## rhombohedral ordered Li2S0.5Se0.5 (space group R-3m, rhombohedral)
PBE+D4 results
calculated E_gap: 3.3 eV

## orthorhombic ordered Hf0.5Zr0.5Si2 (space group Pmma, orthorhombic)
vdW-DF-C09 results
calculated E_gap: 0.0 eV